Calculated properties

orthorhombic BaSm₂Ti₃O₁₀ in Cmcm | DFT (r2SCAN) (remark: 4f levels left out) | gap slope with pressure 4.0 meV/GPa | computed gap slope with log volume -0.57 eV | computed least direct gap slope with log volume -0.46 eV | hydrostatic bulk modulus 142 GPa